Crystal; System; Method; Remark; ⁶⁷Zn quadrupolar coupling constant C_Q [MHz]
amorphous InGaZnO4; "Zn atom (bonded to 4 O; 3.76 Å from the defect) at an O vacancy holding two H (charge +2; as one H on metal and a hydroxyl; the missing O was bonded to 3 In and 1 Ga; nearest metals In at 2.1 Å, In at 2.2 Å, Ga at 2.3 Å, In at 2.4 Å and Ga at 3.4 Å)"; LAK on r2SCAN geometries; "such values missed their lab check; a learned potential made the glass"; 23.2